Simulation summary

r2SCAN run on In atom at the Σ3 twist boundary on the (110) plane of bcc Mo, solute concentration at the boundary of 1 atom/0.84 nm² (remark: not checked against measurements) finished: surface segregation energy from a substitutional site in bulk Mo, solute left at its as-cleaved site (negative if bound) = -2.18 eV
HSE06-D3(BJ)//r2SCAN+rVV10 run on clean AlN(0001)-2×2 with Al adatoms, reaction SiH2Cl2(g) → SiH2Cl* + Cl* (dissociative adsorption; SiH2Cl goes to the Al rest atom and Cl to the Al adatom) at an adatom and the nearest rest atom (bare Al and bare Al), 1.00 nm² cell (remark: not checked against measurements) finished: reaction energy referenced to the separated reactants, for the most favourable site found = -2.87 eV
HSE06 (partly with r2SCAN force constants) + T-matrix run on cubic BAs in F-43m, F on As's site, neutral, F relaxed off the site (remark: not checked against measurements; from a small supercell, whose images affect the defect strongly) finished: minimum resonant phonon-scattering frequency, sharp or broad, from the phase shifts δ(ω) = 3.3 THz
LAK on r2SCAN geometries run on amorphous oxide of In and Zn in the atomic ratio 5:1, O atom (bonded to 4 In; 3.88 Å from the defect) at interstitial H (charge +1; as a hydroxyl; nearest metals Zn at 2.5 Å, In at 2.6 Å, In at 2.6 Å, In at 3.0 Å and Zn at 3.2 Å) (remark: such values missed their lab check; a learned potential made the glass) finished: NQCC C_Q for ¹⁷O = 3.11 MHz
r2SCAN+rVV10 run on Hf₀.₅Zr₀.₅O₂ (polar orthorhombic, No. 29) doped with Ba and Ta on 3.12% and 6.25% of the cation sites respectively, fully relaxed, one Zr₁₅Hf₁₄Ta₂BaO₆₄ special quasirandom structure (SQS), single-domain, x_1 along the long axis and x_3 along P, with P referenced to fluorite (remark: not checked against measurements) finished: elastic modulus C11 = 362 GPa, elastic modulus C22 = 380 GPa, elastic modulus C33 = 357 GPa, elastic modulus C23 = 126 GPa, elastic modulus C13 = 106 GPa, elastic modulus C12 = 144 GPa
rev-vdW-DF2 run on Ti(N(CH₃)₂)Cl₂ adsorbed on a (0001)-oriented Ti₅Si₃ substrate with a mixed Si/Ti terminating layer (remark: the program warned about an electronic state) finished: shortest titanium-titanium bond from adsorbate to surface = 2.66 angstrom, shortest Ti–Si bond length between adsorbate and surface = 2.75 angstrom, shortest N–Ti bond length between adsorbate and surface = 2.15 angstrom, shortest Cl–Ti bond length between adsorbate and surface = 2.46 angstrom, intra-adsorbate Ti–N bond length = 2.11 angstrom, intra-adsorbate C–N bond length = 1.49 angstrom
r2SCAN run on cubic ruthenium monosilicide (RuSi) in Pm3̄m, molybdenum at the ruthenium position (remark: not checked against measurements; may not be converged with the cell's size) finished: solution energy of Mo relative to bulk Mo and bulk Ru = 0.77 eV
r2SCAN molecular dynamics run on H-dosed single-layer MoS₂, 8.6 H per nm², recoil ejection of H2S from the surface, single trajectory, recoil energy 0.1942 eV, whole H₂S group kicked along the outward surface normal, 1 S–Mo bond to the surface, group's S atom 0.66 Å below the topmost atom, 1.40 nm² cell, 0 K finished: out-of-plane translational kinetic energy of the H₂S group at time 57.99 fs = 0.09 eV, out-of-plane translational kinetic energy of the H₂S group at time 130.59 fs = 0.10 eV, out-of-plane translational kinetic energy of the H₂S group at time 185.59 fs = 0.23 eV, out-of-plane translational kinetic energy of the H₂S group at time 225.19 fs = 0.33 eV, out-of-plane translational kinetic energy of the H₂S group at time 260.39 fs = 0.35 eV, out-of-plane translational kinetic energy of the H₂S group at time 297.79 fs = 0.33 eV
HSE06 run on InGaZnO4 in P2/m, Li on Zn's site next to N on O's site, with its cations ordered, on the O site with 2 Ga + 2 Zn neighbours at a mean 1.99 Å, net spin 1 μB at charge +3 and 2 μB at charge +2, in a metastable form at charge +2 (remark: one charge is never the lowest (negative U); such barriers missed their lab check, and real ones can be far lower) finished: hole capture barrier E_b (classical, CCD, initial charge state q = +2) = 0.20 eV
rev-vdW-DF2 run on low-cristobalite SiO₂(101) (single-silanol coverage: 4.9 nm⁻²), band of the bend of OH bonded to Si and Zr (one mode per cell) at the reacting site after the step O-SiMe3* + ZrCl4 → O-ZrCl3* + SiMe3Cl (earlier: SiMe3(NMe2) binds at O-H and loses NMe2 as HNMe2), slab model with a cell area of 1.6 nm² (remark: not checked against measurements; the product may have lower forms) finished: infrared intensity I_⊥ (per cell, field perpendicular to the surface plane) = 110 km/mol
HSE06 on r2SCAN geometries run on amorphous indium gallium zinc oxide with an atomic ratio of In:Ga:Zn = 2:1:2, O atom (bonded to 3 In and 1 Zn; to 2 In and 1 Zn without the defect; 2.72 Å from the defect) at an O vacancy (charge +2; the missing O was bonded to 3 In; nearest metals In at 2.3 Å, In at 2.4 Å, In at 2.5 Å, Zn at 3.2 Å and In at 3.4 Å) (remark: such values missed their lab check; a learned potential made the glass; includes a lasting rearrangement of the glass) finished: NQCC C_Q for ¹⁷O = 3.24 MHz
r2SCAN run on bulk InP (F-43m) in which 3.12% of the indium sites are occupied by zirconium (impurity density 6.1×10²⁰ cm⁻³), periodic charge-neutral dopants, lattice of the undoped crystal from vdW-corrected r2SCAN (rVV10), site point group -42m, no spin-orbit coupling (remark: not checked against measurements; another form is close in energy, and other methods may prefer it; the band is ill-defined at some k-points; dopant states pin the Fermi level, so the carrier count is an estimate) finished: electron Fermi energy referenced to the conduction band edge = 0.186 eV
r2SCAN on HSE06 geometries run on wurtzite ZnO in P63mc, Ag on Zn's site next to a vacancy of O, charge 0, spin 1/2, about Cs symmetry, nucleus: Ag with 3 O at 2.33 to 2.34 Å, part of the defect and with the most spin (remark: transition-metal guests' couplings missed their lab check; this charge is never the stable one) finished: b(¹⁰⁷Ag) (A∥ = a + 2b) = -11.4 MHz
HSE06 ΔSCF on r2SCAN geometries run on amorphous In-Ga oxide (In:Ga = 1:1), In atom (with a share of the trapped electrons; neighbours O at 2.03, 2.11 and 2.27 Å; nearest metal In at 2.73 Å; 4.74 Å from the defect) at interstitial H (charge -1; as a hydroxyl; nearest metals Ga at 2.4 Å, Ga at 2.6 Å, Ga at 2.6 Å, In at 2.7 Å and In at 3.4 Å) (remark: not checked against measurements; a learned potential made the glass; metals trap two of the electrons, and in HSE06 such forms are almost never as stable as charge +1; without the cell's charged background, about 0.2 eV higher per unit of positive charge) finished: ΔBE(In 3d) relative to the In mean in the defect-free film = -0.51 eV
PBEsol on rescaled r2SCAN geometries run on cubic iridium (Ir) in Fm3̄m, cleavage through a sheet of Re on Ir sites in the (111) plane, 1 Re per 4 primitive in-plane unit cells (planar density 3.91 × 10¹⁴ cm⁻²), electrically neutral cell, fracture plane between layers initially 2.22 Å apart (remark: not checked against measurements) finished: W_sep(with Re) − W_sep(pure) per Re atom for rigid cleavage = 0.51 eV, critical stress σ_c for rigid cleavage, estimated at the r²SCAN peak-stress opening = 46.6 GPa, relative shift of the maximum traction from the pure-crystal value, estimated at the opening of maximum traction in r2SCAN = 4.2 %
r2SCAN run on MgZn7Se8 in F-43m, Sc on Mg's site, an ordered alloy finished: nearest-neighbor Sc-Se distance (charge state +1) = 2.58 angstrom, displacement of Sc from the lattice site in charge state +1 = 0.02 angstrom, nearest-neighbor Sc-Se distance (charge state 0) = 2.62 angstrom, displacement of Sc from the lattice site in charge state 0 = 0.01 angstrom